Simulation summary

Compound; System; Theory; Remark; Result
Si(100)-(2×1) with two F atoms per dimer, one at each end; "surface Si atom (bonded to 3 Si, and to Cl of the adsorbate; 1.5 Å below the adsorbate-free surface's top heavy atom) beside reacted AlCl3 (split into AlCl2F (with F from the slab, on F) and Cl (on Si)), coverage 0.85 per nm²"; PBEsol ΔSCF on r2SCAN+rVV10 geometries; "its lab check passed, but had no case like this; other products may be lower"; "Si 2p3/2 XPS binding energy referred to the vacuum level of the surface before adsorption and calibrated to a single measured peak 106.45 eV; Si 2p3/2 CLS relative to the substrate component 0.82 eV"
am-SiO2 with a surface concentration of 4.1 Si-CH3 moieties per nm²; "Si atom (in a molecule with no bond to the surface; bonded to 2 H and 2 N) of intact adsorbed SiH2(NEt2)2, coverage 0.69 per nm²"; r2SCAN ΔSCF on r2SCAN+rVV10 geometries; "its lab check passed, but had no case like this; one small patch, and a learned potential made the glass"; "Si 2p3/2 XPS binding energy referred to the vacuum level of the surface before adsorption and calibrated to a single measured peak 105.34 eV; Si 2p3/2 CLS relative to the substrate component -2.75 eV; Si 2p3/2 initial-state shift vs. the substrate line -2.44 eV; final-state contribution to the Si 2p3/2 core-level shift relative to the substrate peak -0.31 eV"
bare NiSi(010), in the setting Pnma, whose b is the shortest axis; "Si atom (in H7NSi3; bonded to 2 H and N, and to Ni of the surface) of reacted trisilylamine (split into H7NSi3 (on Ni and Si), H (on Si) and H (on Ni)), coverage 0.89 per nm²"; r2SCAN ΔSCF on r2SCAN+rVV10 geometries; "its lab check passed, but had no case like this; the thin slab distorts; the surface is metastable, as it has a lower form; other products may be lower"; "Fermi-referenced Si 2p3/2 XPS binding energy calibrated to a single measured peak 100.35 eV; Si 2p3/2 CLS relative to the substrate component 0.78 eV; Si 2p3/2 initial-state shift vs. the substrate line 0.07 eV; final-state contribution to the Si 2p3/2 core-level shift relative to the substrate peak 0.71 eV"
bare Si0.5Ge0.5(100), with buckled dimers (p(2×2)); -; r2SCAN ΔSCF on r2SCAN+rVV10 geometries; one random arrangement of the alloy; Si 2p3/2 core ionization energy at an interior site around 4 Å deep (from the vacuum level, calibrated to one experimental peak) 104.21 eV